1. clean rutile TiO₂(110), ordered monolayer of the amine C12H27N (R-NH2 → RNH2*, R = dodecyl), 3.49 molecules/nm², 2 per cell: r2SCAN+rVV10 on rev-vdW-DF2 geometries (remark: not checked against measurements; sensitive to the slab's thickness) reaction energy per molecule (from the uncoated surface and the gas, negative if favourable) -2.27 eV
2. reaction Ir(CH2CHCHCH2)(Cp)* → Ir(cyclo[CCHCHCHCH])(CH2CHCHCH2)* + H* on Ir(111) precovered with 5.6 NH per nm², slab area 1.61 × 10⁻¹⁴ cm² per cell: rev-vdW-DF2 (remark: this method missed its lab check on clean surfaces' barriers; the layer rearranges into a lower form than its reference; the layer has a lower arrangement that the search missed; counts from the reactant's rearranged layer; the top may be too high, as its layer is in a higher form than the reactant's; the search may have missed a lower arrangement of the layer) activation barrier from the adsorbed reactant 0.66 eV
3. gas-phase dissociative electron attachment e⁻ + NbF5(PMe3) → NbF5⁻ + PMe3: ωB97M-V//ωB97X-D3(BJ) (remark: not checked against measurements) thermochemical threshold energy at 0 K -0.82 eV
4. magnesia, Na-Li pair (Na_Mg–Li_Mg), charge -1, spin 1/2, about Cs symmetry, nucleus: Mg with 6 O at 2.03 to 2.14 Å, 2.03 Å from the atom with the most spin: DFT-HSE06 (remark: HSE06, which gave the structure, may spread the hole too far; the isotropic part lacks core polarization) isotropic ²⁵Mg hyperfine coupling a 4.07 MHz, axial ²⁵Mg hyperfine coupling b (A∥ = a + 2b) -0.47 MHz